At the HSE level, AgCuSe₄SiZn (space group I-4) shows a mean atomic volume of 22.9 Å^3/atom.